Compound  Space group  System  Method  Theoretical maximum gap around the Fermi energy [eV]  Theoretical energy separation between the highest filled and lowest empty states [eV]
Cs2Cu2SSe  Amm2  neutral S vacancy, 36-atom cell  hybrid DFT (HSE06)  1.968  1.968